We ran BEEF-vdW on nickel-site cobalt in NiAl₃ (Pmmm) (1 of 8 replaced) and found that its D(E) averaged from about 0.4 eV below to about 0.4 eV above E_F is 0.428 states/eV per atom.
When tungsten-site rhenium in WAl₅ (P6₃22) (1 of 6 replaced) is calculated with AM05, the D(E) averaged from about 0.4 eV below to about 0.4 eV above E_F is 0.202 states/eV per atom.
When tantalum-site niobium (next to 4 Co and 8 Ru) in Ta₂Ru₅Co (P4/mmm) (25% Nb-doped) is calculated with DFT-r2SCAN, the D(E) averaged from about 0.4 eV below to about 0.4 eV above E_F is 1.082 states/eV per atom.
We ran DFT-HSE06 on germanium-site cobalt in A15 Nb₃Ge (1 of 8 replaced) and found that its D(E) averaged from about 0.4 eV below to about 0.4 eV above E_F is 0.801 states/eV per atom.